DFT results

D022 TaPt₃ (112) surface | r2SCAN | E_vac − EF 5.2 eV
trigonal NiPt₂ (P3̄m1) | r2SCAN | bulk modulus B0 232 GPa
orthorhombic LaYAl₂O₆ (Pmn2₁) | r2SCAN | bulk modulus B0 201 GPa
cubic LiMg₂Ni (221) surface (Fm3̄m), no spin | r2SCAN | E_vac − EF 3.4 eV